Within r²SCAN, C on O's site with added H near the interface of amorphous SiO2 on amorphous InGaZnO4 (model 2) (1.9 Å into the amorphous InGaZnO4 from interface 1) (remark: one site in one model; includes a wider rearrangement of the stack; an unsure charge correction; the passivant doesn't stay bonded at the defect; its depth differs with its charge; not checked against measurements) is found to have a passivation reaction energy referenced to H2 molecules, with the Fermi level at mid-gap of amorphous InGaZnO4 (negative = exothermic) of -1.48 eV.
the reaction Ni(CH2CHCH2)(Cp)* → Ni(CH2CHCH2)* + (Cp)* on Ni-terminated δ-Ni2Si(100) (axes b < a < c) precovered with 5.7 CH3 per nm² (1.05 nm² cell) was studied in rev-vdW-DF2 (remark: this method missed its lab check on clean surfaces' barriers; the layer rearranges into a higher form than its reference, and a lower one may exist; no saddle, and the path may rise further), where its ΔE_max of the proposed path vs. adsorbed reactant equals 0.73 eV.
Within LAK on r²SCAN geometries, ZnSe (F-43m) with Na replacing 3.12% of the Zn atoms (6.9×10²⁰ cm⁻³) (periodic array of neutral dopants, at the undoped r2SCAN lattice, no spin-orbit coupling) (remark: not checked against measurements) is found to have a ΔE_VBM (doped minus undoped, host cores aligned) of 0.076 eV, an unfolded spectral weight of the valence band maximum of 93 %, a sodium character of the valence band edge of 0.1 %, a host-core-aligned shift of the conduction band minimum (CBM) with doping of 0.099 eV, a retained spectral weight at the conduction band minimum (CBM) of 96 % and a Na contribution to the conduction band minimum of 0.1 %.
An N atom (in C4H10N; bonded to 2 C, and to 2 Mo of the surface) of reacted Hf(NEt2)4 (split into C12H30HfN3 (on O) and C4H10N (on Mo)) on O-covered Mo(110) (0.50 ML, threefold sites, 2×1) (coverage 0.55 per nm²) was studied in r²SCAN ΔSCF on r²SCAN+rVV10 geometries (remark: its lab check passed, but had no case like this; other products may be lower), where its EB(N 1s) (EF = 0, calibrated to one experimental line) equals 398.00 eV.
N2 adsorbed on Si/Ti-terminated Ti5Si3(0001) was studied in detailed balance with unit sticking on r²SCAN+rVV10//rev-vdW-DF2 (remark: the same calculation in rev-vdW-DF2 missed its lab check on binding energies; run without spin, with rev-vdW-DF2's change with spin added; the program warned about an electronic state), where its lg(k_des/s⁻¹) at T = 200 °C equals -10.6, its lg(k_des/s⁻¹) at T = 300 °C equals -5.9 and its lg(k_des/s⁻¹) at T = 400 °C equals -2.6.
Rh on Ge's site in GeSi3 (P-4m2) (an ordered alloy) was studied in HSE06 (remark: this method missed its lab check on levels), where its classical electron capture barrier for charge state +1 equals 0.19 eV.
Within HSE06, hydrogen interstitial (H_i) in a-In-Sn-Zn-O with In:Sn:Zn = 1:1:1 (Fermi level at the conduction band minimum, against ½H2) (remark: a learned potential made the glass; not checked against measurements) is found to have a standard deviation over samples of the lowest formation energy among all sites, charge +1 of 0.14 eV and an inter-sample SD of ΔEf at the energetically preferred site in the -1 charge state (only the hydride included in the -1 state) of 0.25 eV.
the aqueous conversion of [Mg(C2H3O2)(OH)(H2O)4] (octahedral, singlet, ligand bound by 1 carboxyl O) to [Mg(C2H3O2)(OH)(H2O)3] (octahedral, singlet, ligand bound by 2 carboxyl O) (balanced by liquid water; ligand, in any protonation state: acetate) was studied in PBE0-D3(BJ)/SMD//B3LYP-D4 with no outer waters (remark: not checked against measurements), where its standard Gibbs free energy change at 25 °C equals -1.5 kJ mol⁻¹.
Within r²SCAN-D4//ωB97X-D3(BJ), the gas-phase dissociative ionization e⁻ + TiH(iPr)3 → TiH(iPr)2⁺ + iPr + 2 e⁻ (remark: not checked against measurements) is found to have a minimum energy thermochemically required for the reaction at 0 K of 7.70 eV.
Within rev-vdW-DF2, the surface dissociation step SiClI2* + * → SiClI* + I* on Co/Si-terminated CoSi2(110) (remark: not checked against measurements) is found to have a ΔE_rxn (species adsorbed separately) of -0.23 eV.
Bi on Si's site next to C on Si's site in diamond cubic Si (Fd-3m) (charge 0, spin 1/2, about C3v symmetry, nucleus: Si with 4 Si at 2.33 to 2.36 Å, 6.46 Å from the atom with the most spin, mean of 3 alike) was studied in HSE06 (remark: the isotropic part lacks core polarization), where its weakest principal silicon-29 hyperfine coupling equals -2.55 MHz, its ²⁹Si hyperfine parameter A2 (principal values ordered by magnitude) equals -3.58 MHz and its largest-magnitude principal value of the ²⁹Si hyperfine tensor equals -5.51 MHz.
an O vacancy near the interface of amorphous La2O3 on amorphous HfO2 (3.2 Å into the amorphous HfO2 from interface 2, at a site bonded to 3 Hf) was studied in TASK (remark: one site in one model; the glass itself may hold the carrier; the same calculation in HSE06 missed its lab check), where its thermodynamic charge-state transition energy (0/-1) measured from the valence band top of amorphous La2O3 equals 4.05 eV and its thermodynamic charge-state transition energy (-1/-2) measured from the valence band top of amorphous La2O3 equals 4.08 eV.
Within ωB97X-D3(BJ), the transition state of the gas-phase oxidative addition Ir(EtCp)(CO) + H2O → IrH(EtCp)(OH)(CO) (singlet path) is found to have a magnitude of the imaginary wavenumber of 1305 cm⁻¹ and a sum of Hirshfeld charges on the atoms of the first reactant of 0.05 e.
Within HSE06 ΔSCF on r²SCAN+rVV10 geometries, a C atom (in C5H10O2; bonded to 2 O and C, and to C of the surface) of reacted tBuCOOH (turned into C6H13O2 (with CH3 from the slab, on Si)) on amorphous SiO2 bearing 2.1 trimethylsiloxy (OSiMe3) groups and 2.1 OH per nm² (coverage 0.69 per nm²) (remark: not checked against measurements; one small patch, and a learned potential made the glass; the surface is metastable, as it has a lower form; other products may be lower) is found to have a core-level C 1s binding-energy shift (relative to C bonded to 2 O and C in gaseous tBuCOOH) of -2.37 eV.
the reaction Ru(cymene)(tmm)* → Ru(tmm)* + cymene* on Ru(0001) precovered with 3.8 NH per nm² (1.59 nm² cell, cymene: p-cymene, tmm: trimethylenemethane) was studied in harmonic transition-state theory on optB88-vdW//rev-vdW-DF2 (remark: the same calculation in rev-vdW-DF2 missed its lab check on clean surfaces' barriers; the path may rise further; any barrier to entering the layer is left out; only an estimate, as no saddle converged; may be too fast, as any rise to the separated fragments isn't counted), where its log10 γ (reaction probability per gas-phase collision with the surface, no blocking by the layer, 300 °C) equals -5.9.
Within PBEsol on HSE06 geometries, a sulfur atom occupying an oxygen lattice site complexed with a sulfur atom occupying an oxygen lattice site (S_{O}–S_{O}) in baddeleyite-type HfO2 (charge +1, spin 1/2, on the O site with 3 Hf at a mean 2.08 Å and the O site with 3 Hf at a mean 2.08 Å, about C1 symmetry, nucleus: Hf with 6 O at 2.04 to 2.26 Å and 1 S at 2.60 Å, 2.6 Å from the atom with the most spin) (remark: this charge is never the stable one) is found to have a Voronoi spin population of the atom of 0.002 electrons.